Calculated properties

r2SCAN+rVV10 predicts that Ag₅Sn₂Te₇ [C2] has a mean Bader charge (Ag) of 0.13 e, a mean Bader charge (Sn) of 0.79 e and a mean Bader charge (Te) of -0.32 e. r²SCAN predicts that dipotassium tetrathionate [Cc] has a hole mass (along c) of 5.2 m_e and a hole mass (along b) of 29 m_e.